Computed values

We ran SevenNet-l3i5 (machine-learned potential) on CuNb in Pm-3m (remark: without LO-TO splitting) and found that its ω_max(Γ) is 150 1/cm.